formula	symmetry	case	functional	remark	result	lab value
lead tellurite	No. 161	-	r²SCAN	-	ΔH_f -1.13 eV/atom	-
zirconium(IV) chloride	No. 43	-	r²SCAN	-	electronic contribution to the dielectric constant 3.52	-
Br6 Cr1 Cs2 Sn1	No. 123	-	r2SCAN+rVV10	-	crystal density 4.50 g/cm^3; decomposition energy ΔE_d (compound minus competing phases) 42 meV atom⁻¹; cohesive energy (E_coh) 3.16 eV/atom	-
Na5 Nb3 O12 Ti1	No. 143	window: 120 400	GGA-PBEsol	with a line 93% as strong at 125 cm⁻¹	phonon frequency ω of the strongest Raman-active mode with 120 < ω < 400 cm⁻¹ 227 cm⁻¹	-
cesium manganese tribromide	No. 194	-	r2SCAN+U+rVV10	-	largest atomic magnetic moment 4.54 μB; magnetization 0.00 T; lowest energy among non-FM spin configurations, referenced to FM -25 meV per magnetic atom	ordered moment 3.5 μB (CsNiCl3 type, for Mn, 4.5 K)
potassium hexabromoselenate	No. 225	-	HSE	-	calculated minimum direct band gap 2.70 eV	-
Ag1 S1 Te1	No. 198	-	anisotropic Eliashberg theory in PBEsol	-	T_c (aniso. Eliashberg) 5.5 K	-
Lu2Zr3O9	P1	-	HSE	-	HSE06 band gap 5.65 eV	-
B2 TiRu	-	-	anisotropic Eliashberg theory in r2SCAN	-	superconducting transition temperature from anisotropic Eliashberg theory with the r2SCAN functional 0.0 K	superconducting temperature 1.07 K (B2)
Ba2 Cd1 Hg1 Te4	No. 11	-	r2SCAN+rVV10	-	ΔH_f -1.21 eV/atom	-
Cu5 Li9 Si5	No. 82	wavelength: 532, thickness: 10	PBEsol, for the best-conducting or the mean polarisation	-	lowest plasmon energy for the most conductive or the average polarisation 2.50 eV	-
N4 Ru2 Y7	No. 139	-	r2SCAN+rVV10	-	crystal density 6.52 g/cm^3; decomposition energy ΔE_d (compound minus competing phases) 14 meV atom⁻¹; cohesive energy (E_coh) 6.20 eV/atom; Fermi-level density of states 0.30 per eV per atom	-